FeRu₂Ir (Pnma, no. 62), 193Ir Mössbauer parameters; DFT (r2SCAN); ΔE_Q(Ir): 0.38 mm/s; iridium electric field gradient (V_zz): 2.46 ×10²¹ V/m²; asymmetry parameter η of the Ir EFG tensor: 0.01
SbO2F (Cc); DFT (r2SCAN); rms vibrational amplitude of Sb in the a direction at 298 K: 0.059 Å; rms displacement u_rms of Sb along [010] at T = 298 K: 0.062 Å; Sb c-axis RMS displacement at 298 K: 0.061 Å; rms vibrational amplitude of O in the a direction at 298 K: 0.081 Å; rms displacement u_rms of O along [010] at T = 298 K: 0.086 Å; O c-axis RMS displacement at 298 K: 0.092 Å
BaMgAsF (P4/nmm, no. 129), Ba on the Mg site, under the most favorable growth conditions for the defect; r²SCAN with HSE06 band edges; formation energy at the VBM for charge state +1: 2.10 eV
CsAuH4 (C2/c); DFT (r2SCAN); gold electric field gradient (V_zz): 97.9 ×10²¹ V/m²; asymmetry parameter η of the Au EFG tensor: 0.01